[BLYP] sodium niobate (NaNbO3) [R3c, No. 161], (11-20)-oriented surface, 8.2 Å thick: electron affinity = 3.93 eV
[PBEsol] (10-10)-oriented InAlO3 surface [P63/mmc, No. 194], 5.6 Å thick: electron affinity = 4.48 eV
[PBE] (100)-oriented ordered PbSe0.6Te0.4 surface [C2/m, No. 12], 6.5 Å thick: electron affinity = 4.19 eV
[revTPSS] SiGeC2, sheet: electron affinity = 2.55 eV
[PBE] (0001)-oriented alpha-quartz beryllium fluoride surface [P3121, No. 152], 10.6 Å thick: electron affinity = 2.81 eV
[r²SCAN] In2SSe2, sheet (remark: doubtful): electron affinity = 5.24 eV
[PBEsol] (001)-oriented ordered Si0.5Sn0.5 surface [Pmma, No. 51], H-terminated 6.0 Å slab: electron affinity = 4.00 eV
[rev-vdW-DF2] BaMgSi [P4/nmm], (100) surface, 4.6 Å film: electron affinity = 2.00 eV